one-shot HSE06 on r2SCAN+rVV10 orbitals and geometries run on freestanding (011)-oriented HfO2 thin film 8 cation layers thick, cut from the ferroelectric orthorhombic Pca2_1 phase, c-axis polarization, substitution of 2 F for one O on both sides of the slab (2 per side, cell area 37 Å²) (remark: not checked against measurements; includes the effect of the field from its faces' net charge) finished: surface excess energy per unit area, averaged over the top and bottom surfaces and referenced to the crystal and free HF and H2O at 0 K = -0.271 J m⁻², ΔE vs. bulk m-phase (P21/c) and free HF and H2O at 0 K = -6.6 meV per cation